Computed values

Task: estimate the SevenNet-0 (machine-learned potential) result for YFeO3 (Pm-3m).
Answer: VRH shear modulus G 75.68 GPa, Hill-averaged Young's modulus 197.9 GPa, stiffness matrix element C11 284.3 GPa, stiffness matrix element C12 114.8 GPa, stiffness matrix element C44 70.17 GPa and νH 0.307